Calculated properties

Task: estimate the HSE12 result for In substituting for Mg in MgGa2 [I4/mmm] (1 in 9).
Answer: electronic DOS in a window of about ±0.4 eV centered on the Fermi energy 0.340 states/eV per atom

Q: What does rev-vdW-DF2 give for the neutral Se vacancy (site 4 of 4) in ordered In<sub>0.5</sub>Ga<sub>0.5</sub>Se [P3m1, No. 156] (32-atom host supercell)?
A: The average outward breathing displacement of the defect's nearest neighbours is 0.253 angstrom and the maximum atomic displacement in the host lattice is 0.932 angstrom.

Task: estimate the DFT (r2SCAN) result for MgPdO<sub>3</sub> (magnesium palladium oxide) [R-3, No. 148].
Answer: electron band mass 1.90 mₑ

Task: estimate the HSE06+D3 result for a two-dimensional crystal of ordered GaSe<sub>0.5</sub>S<sub>0.5</sub> [Cm, No. 8] (2-layer slab).
Answer: cleavage energy 0.20 J/m2

Task: estimate the PET-OMat-S+D3(BJ) (machine-learned potential) result for Bi3SbS2Se2Te2 [Pm].
Answer: incompressibility 34 GPa

Q: What does HSE12s give for intermetallic LiMn<sub>3</sub>Pt<sub>4</sub>Sn<sub>4</sub> [P-43m, No. 215]?
A: The total magnetic moment per atom is 1.14 μB/atom.

Q: What does DFT (PBEsol) give for the (11-20) surface of PdNiCu2 [R-3m] (7.8 Å film)?
A: The specific surface energy is 2.01 J/m2.

Q: What does DFT (PBEsol) give for a substitutional Mn impurity at the In site in alpha′-Ag<sub>3</sub>In (on 1 of 8 sublattice sites) (remark: doubtful)?
A: The substitutional energy is 1.01 eV.

Task: estimate the HSE06+D3 result for silicon ditelluride (SiTe<sub>2</sub>) [Ibam, No. 72].
Answer: volume 36.5 Å3/atom

Task: estimate the r2SCAN+rVV10 result for the (101) surface of HfGeO4 [I41/a] (13.2 Å film).
Answer: CBM depth below vacuum 2.37 eV

Task: estimate the HISS result for the (001) facet of intermetallic Fe<sub>4</sub>Pd<sub>4</sub>Ni [I4/mmm, No. 139] (3.6-Å-thick slab).
Answer: largest atomic spin magnetic moment 3.496 μB

Task: estimate the PBE0-1/3 result for the neutral Al vacancy in ordered In<sub>0.5</sub>Al<sub>0.5</sub>BN<sub>2</sub> [Pmm2, No. 25] (32-atom host supercell) (remark: doubtful).
Answer: calculated largest energy gap near the Fermi level 2.817 eV

Task: estimate the hybrid DFT (HSE06) result for the (11-20) facet of intermetallic Rh<sub>3</sub>NiGa<sub>2</sub> [P-3m1, No. 164] (6.3-Å-thick slab).
Answer: vacuum work function 4.69 eV

Q: What does r2SCAN+SOC give for Nb substituting for Ti (site 2 of 2) in Ti2AlN [R3m] (1 in 14)?
A: The electronic DOS in a window of about ±0.4 eV centered on the Fermi energy is 0.406 states/eV per atom.

Q: What does DFT (PBEsol) give for the neutral O vacancy (site 2 of 3) in ordered Sr<sub>0.5</sub>Ca<sub>0.5</sub>Al<sub>2</sub>O<sub>4</sub> [Imm2, No. 44] (42-site supercell, all Δμ = 0 relative to the elemental phases)?
A: The formation energy is 5.86 eV.

Task: estimate the HSE03 result for Sr3Ag8In3 [C2/m].
Answer: electronic DOS in a window of about ±0.4 eV centered on the Fermi energy 0.411 states/eV per atom